Relaxed structures from a DFT study of the aqueous cleavage of the Si-N bond of Si(NHSiH3)(NH2)2-NH2 (a cluster model of silicon nitride) by water (helped by NH3); 3 further explicit waters

They can include metastable forms and fragments. Learned potentials proposed many of the starting structures.

The reactants' complex (21 H, 5 N, 4 O and 2 Si atoms, singlet), relaxed in B3LYP-D4 in a continuum of water:
32
pbc="F F F"
N 2.787 -0.324 0.495
Si 1.099 -0.535 0.171
N 0.05 -1.33 1.29
N 1.018 -1.491 -1.257
Si -0.187 -2.592 -1.833
N 0.503 1.093 0.151
O -2.584 1.3 2.764
N -2.527 0.966 -1.673
O 3.894 1.047 -1.747
O 0.17 1.97 2.799
O -2.662 -0.549 0.67
H 3.358 -1.17 0.532
H 3.035 0.274 1.285
H -0.039 -0.909 2.215
H 0.146 -2.34 1.397
H 1.758 -1.298 -1.935
H -0.564 -3.562 -0.774
H 0.383 -3.325 -2.991
H -1.438 -1.923 -2.281
H -0.476 1.206 -0.111
H 1.059 1.776 -0.363
H -2.636 0.659 2.016
H -1.637 1.556 2.803
H -3.418 0.869 -2.165
H -1.805 0.623 -2.31
H -2.367 1.97 -1.561
H 3.509 0.584 -0.958
H 3.237 1.722 -1.975
H 0.317 2.927 2.836
H 0.36 1.715 1.854
H -1.754 -0.903 0.824
H -2.589 -0.005 -0.166

The products' complex (21 H, 5 N, 4 O and 2 Si atoms, singlet), relaxed in B3LYP-D4 in a continuum of water:
32
pbc="F F F"
N -1.034 1.352 0.192
Si -0.297 -0.249 -0.875
N 0.434 -1.884 -1.796
N -1.909 -0.593 -1.479
Si -2.976 -1.818 -0.919
N 2.28 1.391 2.222
O 0.067 -1.031 0.546
N -0.772 -0.22 3.032
O 0.68 0.726 -1.682
O 2.66 0.04 -3.214
O 2.057 2.583 -0.334
H -0.304 1.809 0.746
H -1.387 2.061 -0.455
H 0.329 -1.807 -2.811
H 1.434 -1.998 -1.609
H 2.059 0.396 2.134
H -2.265 -3.123 -0.886
H -3.513 -1.594 0.456
H -4.142 -1.92 -1.834
H 1.628 1.774 2.91
H 3.212 1.451 2.638
H -1.801 1.121 0.828
H -0.246 -0.669 1.427
H -1.766 -0.408 3.181
H -0.623 0.764 3.269
H -0.265 -0.766 3.732
H 1.885 0.303 -2.61
H 1.533 1.902 -0.846
H 3.296 0.765 -3.129
H -0.019 -2.758 -1.513
H -2.383 0.213 -1.89
H 2.149 2.186 0.572

An intermediate (21 H, 5 N, 4 O and 2 Si atoms, singlet), relaxed in B3LYP-D4 in a continuum of water:
32
pbc="F F F"
N -0.114 -0.203 1.438
Si -0.503 -0.679 -0.233
N 0.328 0.101 -1.603
N -1.83 -1.807 -0.533
Si -3.512 -1.482 -0.439
N 0.822 -1.997 -0.172
O -0.864 3.08 0.636
N 2.362 1.123 1.305
O 3.355 -1.166 0.007
O -1.723 0.708 -0.219
O 1.406 2.609 -0.95
H -0.832 0.331 1.924
H 0.186 -0.963 2.048
H -0.274 0.541 -2.298
H 1.012 -0.471 -2.097
H -1.58 -2.788 -0.636
H -3.98 -0.961 0.876
H -4.018 -0.538 -1.475
H -4.228 -2.773 -0.661
H 0.817 -2.575 -1.016
H 0.677 -2.656 0.597
H 0.646 2.96 -0.435
H -1.522 3.728 0.343
H 2.958 0.352 0.933
H 1.393 0.699 1.467
H 2.757 1.519 2.161
H 3.838 -1.855 0.486
H 2.375 -1.507 -0.052
H -2.066 0.932 -1.094
H -1.219 2.191 0.333
H 1.084 1.697 -1.211
H 2.252 1.849 0.571

An intermediate (21 H, 5 N, 4 O and 2 Si atoms, singlet), relaxed in B3LYP-D4 in a continuum of water:
32
pbc="F F F"
N 0.697 0.827 -1.121
Si 0.209 -0.671 -0.33
N -1.443 -1.237 -0.545
N 1.421 -1.764 0.295
Si 1.715 -2.076 1.962
N 0.534 -1.564 -2.225
O -0.146 0.075 1.192
N 1.643 2.001 2.087
O -2.285 1.717 1.27
O -1.531 2.558 -1.326
O -2.859 0.309 -2.432
H 1.235 0.787 -1.985
H 1.151 1.496 -0.5
H -1.575 -2.149 -0.98
H -2.007 -1.207 0.303
H 1.503 -1.478 -2.545
H 2.711 -3.182 2.031
H 0.509 -2.519 2.713
H 2.288 -0.924 2.708
H -0.052 -1.135 -2.947
H 0.316 -2.565 -2.232
H 1.931 -2.368 -0.346
H 0.52 0.747 1.512
H 1.671 1.989 3.109
H 2.603 1.845 1.771
H 1.397 2.955 1.813
H -3.088 1.176 1.232
H -1.532 1.062 1.259
H -0.733 1.961 -1.339
H -1.897 2.395 -0.429
H -2.377 -0.264 -1.775
H -2.526 1.201 -2.199

An intermediate (21 H, 5 N, 4 O and 2 Si atoms, singlet), relaxed in B3LYP-D4 in a continuum of water:
32
pbc="F F F"
N -1.062 -1.59 -2.363
Si -0.586 -0.173 -0.867
N -0.233 0.953 0.511
N 0.033 0.821 -2.167
Si 0.838 2.338 -2.027
N -2.307 -0.244 -0.498
O 0.389 -1.43 -0.331
N 3.214 0.956 1.68
O -2.616 -2.163 1.511
O -0.905 -0.308 2.871
O 1.653 -1.299 2.16
H -1.702 -1.252 -3.087
H -0.217 -1.914 -2.841
H 0.749 1.139 0.709
H -0.714 0.204 2.023
H -0.029 0.478 -3.124
H -0.009 3.413 -1.443
H 2.075 2.281 -1.2
H 1.228 2.763 -3.398
H -2.511 -1.535 0.737
H -2.672 0.538 0.046
H -0.714 1.853 0.49
H 4.186 0.801 1.957
H 2.9 1.791 2.18
H 2.204 -0.474 2.025
H 3.229 1.203 0.687
H -2.968 -0.452 -1.245
H -2.106 -2.948 1.265
H 0.833 -1.321 0.541
H -1.507 -1.02 2.565
H 0.823 -0.99 2.585
H -1.494 -2.419 -1.948
